{"compound": "Pt₂GaB₂", "space_group": "P1̄", "method": "r²SCAN", "net moment [μB per atom]": 0.00}
{"compound": "Mg2MoSe3", "space_group": "P1", "method": "r2SCAN+rVV10", "energy of formation [eV per atom]": -1.15}
{"compound": "HgCd3Te4", "space_group": "Pmn21", "method": "r2SCAN+rVV10", "density [g/cm³]": 6.27, "energy above competing phases [meV/atom]": 7, "cohesive energy [eV/atom]": 2.25}
{"compound": "MgZnBe4N4", "space_group": "P2/m", "method": "HSE", "calculated band gap [eV]": 4.94}
{"compound": "BN", "space_group": "F-43m", "method": "r2SCAN+rVV10", "density [g/cm³]": 3.51, "energy above competing phases [meV/atom]": 22, "cohesive energy [eV/atom]": 6.94, "measured": "density = 3.49 g/cm³ (cubic (c-BN)), cohesive energy = 6.8 eV per atom (zincblende)"}
{"compound": "VPd₆Sn", "space_group": "P4/mmm", "method": "r²SCAN", "shear modulus [GPa]": 70, "Young's modulus [GPa]": 184}
{"compound": "Ti₂Ta₄VCr₁₁", "space_group": "P3̄m1", "method": "r²SCAN", "bulk modulus [GPa]": 240}
{"compound": "BaB₆O", "space_group": "P4/mmm", "system": "(111) face", "method": "r²SCAN", "work function [eV]": 3.84}
{"compound": "Cu₃Al₂CrO₆", "space_group": "C2/m", "method": "r2SCAN+U", "bulk modulus [GPa]": 180}
{"compound": "FeCr2O4", "space_group": "I41/amd", "method": "r2SCAN+U+rVV10", "density [g/cm³]": 5.06, "energy above competing phases [meV/atom]": -44, "measured": "FeCr2O4 (chromite, spinel, Fd-3m): density = 5.09 g/cm³ (298 K)"}
{"compound": "Rb₄NaGeO₃(NH)(NH₂)", "space_group": "P1̄", "method": "G0W0 from r2SCAN, before the exciton", "calculated band gap by G0W0, before the exciton [eV]": 3.97}
{"compound": "ordered ZnGa₀.₅Al₀.₅SbSe", "space_group": "P2₁", "method": "HSE", "calculated band gap [eV]": 1.92}
{"compound": "GeF₄ (germanium(IV) fluoride)", "space_group": "I4̄3m", "method": "HSE", "calculated band gap [eV]": 8.07}
{"compound": "Al₃O₄(OH)", "space_group": "Cc", "method": "r²SCAN", "density [g/cm³]": 3.82, "energy above competing phases [meV/atom]": 36, "cohesive energy [eV/atom]": 5.95}
{"compound": "La2Rh3Ge", "space_group": "R-3m", "method": "GGA-PBEsol", "volume [Å³ per atom]": 18.4}
{"compound": "Ni₄Si₃", "space_group": "I4̄3d", "system": "(110) face, no spin", "method": "r²SCAN", "remark": "perhaps lowered by a distortion", "surface energy [J/m²]": 1.05}